rev-vdW-DF2 gives CH2CHCCH2O(ads) → CHCHCCH2O(ads) + H(ads) on the Ru(10-11) surface (remark: this method missed its lab check) an activation barrier from the adsorbed reactant of 0.27 eV.
RPBE//rev-vdW-DF2 gives BHN(CH3)2(ads) → BN(CH3)2(ads) + H(ads) on the Mo(111) surface an activation barrier from the adsorbed reactant of 0.23 eV.
optB88-vdW//rev-vdW-DF2 gives the dissociation of cyclo[CH(O)CHCH2CH2CHCH]* into chd* and O* on the Ir(111) surface (chd: 1,3-cyclohexadiene) (remark: the same calculation in rev-vdW-DF2 missed its lab check) an activation barrier from the adsorbed reactant of 0.99 eV.
rev-vdW-DF2 predicts that the reaction Rh(CH2CHCCH2)* → Rh* + CH2CHCCH2* on Rh(111) (remark: this method missed its lab check; the saddle has no imaginary mode on a rigid slab) has an activation barrier from the adsorbed reactant of 0.34 eV.